Simulation summary

[DFT-r2SCAN] Hf4NiGe4 in C2/m, no. 12: Ge 4p PDOS per atom integrated over occupied states = 3.0, DOS-weighted average of E − E_F over occupied Ge 4p states = -3.96 eV